Calculated properties

When MoNi2Al (P4/mmm) is calculated with DFT-HSE06, the bulk elastic modulus is 217 GPa.
When HfSnSe3S (Cm) is calculated with rVV10, the bulk elastic modulus is 34 GPa.
When stannite-type Cu2HgGeTe4 is calculated with PET-OMAD-S (machine-learned potential), the bulk elastic modulus is 51 GPa.
When Na3BiS4 (I-42m) is calculated with DFT-HSE06, the bulk elastic modulus is 22 GPa.
When HfZrN2 (P63/mmc) is calculated with PET-MAD-S 1.6 (machine-learned potential), the bulk elastic modulus is 217 GPa.
When BAl4As4Sb (Imm2) is calculated with DFT-PBEsol, the bulk elastic modulus is 74 GPa.
We ran DFT-PBEsol on K3Ta2NbO9 (P-3m1) and found that its bulk elastic modulus is 199 GPa.
We ran DFT-PBEsol on Ta4ZnGeC2 (P-6m2) and found that its bulk elastic modulus is 205 GPa.
When Nb2NiSi2 (P4/mbm) is calculated with PET-OMat-S (machine-learned potential), the bulk elastic modulus is 180 GPa.
When YCoIrGe2 (I-4m2) is calculated with DFT-r2SCAN, the bulk elastic modulus is 152 GPa.
We ran DFT-PBEsol on Zn4SbPN6 (Cm) and found that its bulk elastic modulus is 163 GPa.
We ran MACE-MPA-0 (machine-learned potential) on WNb3C3 (R3m) and found that its bulk elastic modulus is 272 GPa.